First-principles data

CeNb2Sb4 [#57]; r²SCAN+rVV10; largest atomic magnetic moment: 0.95 μ_B; saturation magnetization: 0.00 T; abs(P(E_F)): 0.00 %; FM stabilisation energy against the most favourable competing order: -11 meV per magnetic atom